With r2SCAN+rVV10, we obtain for Cu (100)/LaPb3 (100) a work of separation per unit area of 2.28 J/m2, a minimum distance across the interface d_min of 2.81 Å and a work function difference (Cu minus LaPb3) of 1.26 eV. With r2SCAN+rVV10, we obtain for Fm-3m CaS(100) on Fd-3m Ge(100), fit 2 a work of separation per unit area of 0.596 J/m2, a minimum distance across the interface d_min of 2.46 Å and an interface dipole Δ of -1.33 eV. With r2SCAN+rVV10, we obtain for NaBr (100)/PrOBr (001) a work of separation per unit area of 0.357 J/m2, a minimum distance across the interface d_min of 2.91 Å and an interface dipole Δ of -0.304 eV. Calculations on Fd-3m Ti2C(100) on Fm-3m MgO(100) with r2SCAN+rVV10 (remark: this method failed a lab check: work of separation) yield a work of separation per unit area of 2.35 J/m2.